Calculated properties

| Crystal | Symmetry | System | experiment | Functional | Result |
|---|---|---|---|---|---|
| Be2 N4 Si1 Sn1 | Ama2, #40 | - | - | DFT (LDA) | calculated band gap 2.39 eV |
| Al1 Ga1 N1 P1 | Pmm2, #25 | -1% (001) biaxial strain | - | SevenNet-l3i5 (machine-learned potential) | energy relative to the unstrained cell 0.882 meV/atom; mean in-plane stress, positive in tension -0.948 GPa |
| 2H-WTe2 | P63/mmc | +0.75% biaxial strain in the (0001) plane | - | PBE0@PBE | calculated smallest direct gap 2.087 eV |
| NaCl-type GaP | - | - | GaP (cubic -43m, F-43m): density 4130 kg/m³ | DFT-PBEsol | density 5.073 g/cm³; mean distance to the nearest neighbour 2.545 Å; lattice constant a 5.090 Å; shortest distance from Ga to another atom 2.545 Å |
| N3 Nb1 Ti2 | P-3m1, #164 | +1.6% (0001) biaxial strain | - | DFT-PBE | density of states within about 0.2 eV of the Fermi level 0.440 states/eV per atom |
| Hf1 O4 Sn1 | Cmmm, #65 | uniaxial ε_[100] = +2.4%, ε⊥ = 0 | - | GW (G0W0@PBEsol) | calculated band gap 3.69 eV |
| Al1 B3 N4 | R3m, #160 | - | - | LAK | calculated smallest direct gap 4.995 eV |
| C5 Ge3 Si4 Sn4 | P3m1, #156 | - | - | rev-vdW-DF2 | volume 16.9 Å³/atom |